DFT-PBEsol run on MgO in Fm-3m, Ba on Mg's site, neutral finished: shortest Ba–O distance around Ba (×6) = 2.34 Å, k_stretch(Ba–O) for the 6 nearest O atoms = 8.8 eV/Å²